vanadium cobalt nickel silicide VCoNi2Si5 (space group Imm2), (010) facet, 3.8 Å slab
functional: PBEsol
electron affinity (EA): 4.51 eV

magnesium hafnium tantalum nitride Mg3Hf2TaN6 (space group C2/m), (100) facet, 19.9 Å slab
functional: r2SCAN
mean nearest-neighbor separation: 2.161 Å
separation of the film's two opposite outermost atomic planes: 17.79 Å
minimum interatomic distance: 2.082 Å

intermetallic TiPt5 (space group P2/m)
functional: EAM (force field)
mean atomic volume: 15.3 Å³ per atom

CuCNS (space group P6_3mc), Be_Cu, 1-in-8 replacement
functional: HSE06
remark: doubtful
total magnetic moment per cell: 1 Bohr magnetons

Fe6MnCo2 (space group R-3)
functional: vdW-DF2
remark: doubtful: it includes the strain energy of another functional's geometry
heat of formation: 0.11 eV atom⁻¹

Zr3GeO8 (space group I-42m), Na_Zr (8-fold site), 1-in-6 replacement
functional: HSE06
remark: doubtful: it includes the strain energy of another functional's geometry
substitution energy E_sub: 13.36 eV

hafnium titanium telluride Hf2TiTe6 (space group R-3), two-dimensional crystal, 2 monolayers
functional: rVV10
remark: doubtful
work function Φ: 4.94 eV

magnesium cadmium zinc oxide MgCd2ZnO4 (space group C2/m), Va_O⁰ (next to 3 Cd, 1 Mg and 2 Zn), calculated in a cell of 32 atoms
functional: DD-r²SCANH+SOC
theoretical largest E_g near the Fermi energy: 2.368 eV
theoretical energy gap between occupied and unoccupied states: 2.368 eV